| formula | space group | system | theory | remark | result |
|---|---|---|---|---|---|
| ZnHfN2 | I-42d | - | GGA-PBEsol | - | lowest optical phonon frequency at Γ (imaginary shown as negative) 129.4 1/cm; direction-averaged optical dielectric constant 6.830; static refractive index n(0) averaged over directions 2.613; extraordinary minus ordinary refractive index 0.059 |
| PdS2F | No. 20 | - | SevenNet-0 (machine-learned potential) | - | lowest optical phonon frequency at Γ (imaginary shown as negative) -74.78 1/cm |
| CuSiO3 | Pmma | -0.5% biaxial strain in the (001) plane | SevenNet-0+D3(BJ) (machine-learned potential) | not the ground state | lowest optical phonon frequency at Γ (imaginary shown as negative) 56.93 1/cm |
| cadmium dolomite (CdMgC2O6) | - | - | r²SCAN | - | lowest optical phonon frequency at Γ (imaginary shown as negative) 135.6 1/cm; direction-averaged optical dielectric constant 2.927; static refractive index n(0) averaged over directions 1.711; extraordinary minus ordinary refractive index -0.205 |
| CaSnSb2O8 | No. 65 | - | HSE | - | lowest optical phonon frequency at Γ (imaginary shown as negative) 106.2 1/cm |
| Nb5Mo | No. 65 | - | HSE | - | lowest optical phonon frequency at Γ (imaginary shown as negative) 117.5 1/cm |
| SrLiBi | P63/mmc | - | r²SCAN | - | lowest optical phonon frequency at Γ (imaginary shown as negative) 59.67 1/cm |
| ordered Hg0.5Zn0.5Se | No. 26 | - | HSE | - | lowest optical phonon frequency at Γ (imaginary shown as negative) 25.26 1/cm |
| Mg2AgGaTe4 | No. 121 | - | AM05 | - | lowest optical phonon frequency at Γ (imaginary shown as negative) 38.66 1/cm |
| Li2CdI4 | No. 65 | - | r2SCAN+D3(BJ) | - | lowest optical phonon frequency at Γ (imaginary shown as negative) 48.98 1/cm; direction-averaged optical dielectric constant 4.307; static refractive index n(0) averaged over directions 2.075 |
| CoPt3 | No. 12 | - | HSE | - | lowest optical phonon frequency at Γ (imaginary shown as negative) 86.12 1/cm |
| ZnTe | No. 186 | at 2 GPa | HSE | - | lowest optical phonon frequency at Γ (imaginary shown as negative) 26.19 1/cm |
| Fe3Ge | Fm-3m | +3% biaxial strain in the (110) plane, other dimensions held | GGA-PBEsol | - | lowest optical phonon frequency at Γ (imaginary shown as negative) 184.1 1/cm |
| Cd5Cu | No. 123 | - | r²SCAN | - | lowest optical phonon frequency at Γ (imaginary shown as negative) 24.40 1/cm |
| A15 Mo3Ir | - | - | r²SCAN | - | lowest optical phonon frequency at Γ (imaginary shown as negative) 86.19 1/cm |
| Ta2FeCoCu4 | No. 65 | - | GGA-PBEsol | - | lowest optical phonon frequency at Γ (imaginary shown as negative) 29.75 1/cm |
| ZrAg2In | No. 99 | - | HSE | - | lowest optical phonon frequency at Γ (imaginary shown as negative) 85.01 1/cm |
| Na2CaHfTe4 | P2/m | - | PET-OMAD-S (machine-learned potential) | - | lowest optical phonon frequency at Γ (imaginary shown as negative) 47.29 1/cm |
| MgCd2Sn | No. 123 | on the lattice of MgAg2Sn | r²SCAN | - | lowest optical phonon frequency at Γ (imaginary shown as negative) 81.63 1/cm; phonon-limited in-plane resistivity ρab at 300 K 5.338 μΩ cm; ρc (phonon-limited, 300 K) 4.608 μΩ cm; λep 0.372; mean free path of electrons at 300 K 18.84 nm |
| GaAl2BN4 | No. 121 | at 9 GPa | GGA-PBEsol | - | lowest optical phonon frequency at Γ (imaginary shown as negative) 266.9 1/cm; direction-averaged optical dielectric constant 5.136; average κL at 300 K 92.99 W/mK; κ_lat ⊥ c at 300 K 98.56 W/mK; κl,avg (300 K, no isotope scattering) 97.62 W/mK; static refractive index n(0) averaged over directions 2.266 |
| ZrTiGe2O8 | No. 71 | at 2.5 GPa | rigid-ion Morse (force field) | - | lowest optical phonon frequency at Γ (imaginary shown as negative) 170.0 1/cm |
| Ti5Ir | No. 65 | - | r²SCAN | - | lowest optical phonon frequency at Γ (imaginary shown as negative) 98.67 1/cm |
| HfTa2Pt2S10 | No. 12 | -0.75% biaxial strain in the (100) plane | r2SCAN+D3(BJ) | - | lowest optical phonon frequency at Γ (imaginary shown as negative) 47.53 1/cm |
| Al6PAs2Sb3 | No. 156 | +0.75% biaxial strain in the (0001) plane | r²SCAN | - | lowest optical phonon frequency at Γ (imaginary shown as negative) 37.54 1/cm; average κL at 300 K 27.60 W/mK; κ_lat ⊥ c at 300 K 33.57 W/mK; κl,avg (300 K, no isotope scattering) 28.01 W/mK |